Q: What does MACE-MPA-0 (machine-learned potential) give for Hf<sub>2</sub>ZrMoN<sub>4</sub> (P4mm, No. 99) (at 2 GPa)?
A: The cell volume per atom is 11 Å3/atom.

Q: What does r2SCAN meta-GGA give for a 2D sheet of In6TeSSe4 (uniaxial strain εyy = +3.2%, y in-plane and ⊥ shortest lattice vector)?
A: The resulting in-plane strain in the transverse direction is -0.797 %.

Task: estimate the r2SCAN meta-GGA result for TaTiC (P3m1, No. 156).
Answer: electronic density of states near the Fermi level (within about 0.2 eV) 0.883 states/eV per atom and average v<sub>F</sub> 2.909 10⁵ m/s

Q: What does LAK give for rock salt YTe (Fm-3m, No. 225)?
A: The electronic density of states near the Fermi level (within about 0.2 eV) is 0.587 states/eV per atom and the average v<sub>F</sub> is 7.911 10⁵ m/s.